{"formula": "single O vacancy near where Al2O3 meets the As-terminated (001) face of In0.5Ga0.5As", "case": "a-Al2O3 region, 1.8 Å from interface 1 (top face of As-terminated In0.5Ga0.5As(001) facing Al2O3)", "xc": "DFT (r2SCAN)", "remark": "one site in one model; one charge is only metastable; the glass itself may hold the carrier; the same calculation in HSE06 missed its lab check", "transition level above valence band of In0.5Ga0.5As (0/-1) [eV]": 0.98, "transition level above valence band of In0.5Ga0.5As (0/-2) [eV]": 0.88, "transition level above valence band of In0.5Ga0.5As (-1/-2) [eV]": 0.78}